Calculated properties

MgMnF5 in #2; r2SCAN+U; net spin moment 0.00 μB/atom
Mg2PbP2 in #164; r2SCAN+rVV10; mass density 4.69 g cm⁻³; decomposition energy ΔE_d (compound minus competing phases) 41 meV/atom; atomisation energy per atom 3.29 eV atom⁻¹
Nd3Pt3Bi4 in #220; r2SCAN; modulus of rigidity 21 GPa; modulus of elasticity in tension 58 GPa
CuHf2N3 in #166; r2SCAN; atomic volume 12.9 A^3/atom
KVTe2 in #11; PBE; net spin moment 0.50 μB/atom
CuMnSeI in #24; HSE06; calculated minimum vertical gap between the valence and conduction bands 2.56 eV; mass density 4.92 g cm⁻³
CsRbAu2 in I41/amd; PBE; net spin moment 0.00 μB/atom
Ba3MnS5 in #176; r2SCAN; calculated band gap 1.25 eV
TiAl in #51; r2SCAN; largest atomic magnetic moment 0.72 μ_B; saturation magnetic polarisation J_s 0.00 T; unsigned degree of spin polarisation at E_F 0.0 %; energy of the lowest non-ferromagnetic order relative to the ferromagnetic state -24 meV per magnetic atom
CaAl2ThO6 in P21/m; HSE06; calculated minimum vertical gap between the valence and conduction bands 6.52 eV; mass density 6.70 g cm⁻³; decomposition energy ΔE_d (compound minus competing phases) 41 meV/atom
Ba2Fe2O5 in #51; r2SCAN+U; ΔE_f -2.34 eV atom⁻¹
Rh4SbTe7 in #146; r2SCAN; net spin moment 0.00 μB/atom
CsBiTe2 in #166; r2SCAN+rVV10; bulk modulus K 29 GPa
Si3O4Br2Cl2 in I-4; r2SCAN; calculated minimum vertical gap between the valence and conduction bands 5.85 eV
Rb2PaTaSe6 in #186, no spin; r2SCAN+rVV10; calculated minimum vertical gap between the valence and conduction bands 0.10 eV
Cs2LiScP2 in #72; HSEsol; atomic volume 28.5 A^3/atom